Calculated properties

[r2SCAN+U+rVV10] Ti2HgBr6 (space group C2/m): cell volume per atom = 35.4 Å³/atom